Computed values

r²SCAN predicts that Sn2Ni8Sb [Immm, orthorhombic] has a real permittivity ε′ at 633 nm of -8.2 and an imaginary permittivity ε″ at 633 nm of 16.
r²SCAN gives Sr2Mg12Al7 [P-3] a real permittivity ε′ at 633 nm of -21 and an imaginary permittivity ε″ at 633 nm of 32.